* HgZn17PdTe18 (Pmn21, No. 31), (010) slab: the study of adsorption in HSE06 (starting from r²SCAN's structures) hybrid-DFT (HSE06) adsorption energy for *O 2.15 eV, hybrid-DFT (HSE06) adsorption energy for *S 0.62 eV, E_ads(O) − E_ads(S) (HSE06) 1.52 eV
* TlInP2 (I-42d, No. 122), (101) slab: the study of adsorption in HSE06 (starting from r²SCAN+rVV10's structures) hybrid-DFT (HSE06) adsorption energy for *O 0.18 eV, hybrid-DFT (HSE06) adsorption energy for *S -0.47 eV, E_ads(O) − E_ads(S) (HSE06) 0.65 eV
* Ti4Ta3Hg2B12 (P-3m1, No. 164), (0001) slab: the study of adsorption in HSE06 (starting from r²SCAN's structures) hybrid-DFT (HSE06) adsorption energy for *O 2.30 eV
* Rh2(TeO3)3 (Pnma, No. 62), (100) slab: the study of adsorption in HSE06 (starting from r²SCAN's structures) hybrid-DFT (HSE06) adsorption energy for *O 2.65 eV, adsorption energy E_ads of OH calculated with the HSE06 hybrid functional 0.61 eV, atomic oxygen adsorption energy minus OH adsorption energy with the HSE06 hybrid functional 2.05 eV
* InAl4 (R-3m, No. 166), (001) slab: the study of adsorption in HSE06 (starting from r²SCAN's structures) hybrid-DFT (HSE06) adsorption energy for *O 0.82 eV
* Cu3TaTe2Se2 (F-43m, No. 216), (100) slab: the study of adsorption in HSE06 (starting from r²SCAN+rVV10's structures) hybrid-DFT (HSE06) adsorption energy for *O 1.44 eV, hybrid-DFT (HSE06) adsorption energy for *S 0.86 eV, E_ads(O) − E_ads(S) (HSE06) 0.58 eV
* Ta2Ge2C (P63/mmc, No. 194), (0001) slab: the study of adsorption in HSE06 (starting from r²SCAN's structures) hybrid-DFT (HSE06) adsorption energy for *O 0.05 eV